Simulation summary

| Crystal | Symmetry | System | Functional | Remark | Quadrupole coupling eQVzz/h of ⁹¹Zr [MHz] | Net spin on the atom (in its Voronoi cell) [electrons] |
|---|---|---|---|---|---|---|
| monoclinic ZrO2 | P21/c | interstitial O, charge +1, spin 1/2, about C1 symmetry, nucleus: Zr with 8 O at 2.05 to 2.79 Å, 2.79 Å from the atom with the most spin | DD-PBE0 on HSE06 geometries | this charge is never the stable one | -35.6 | -0.004 |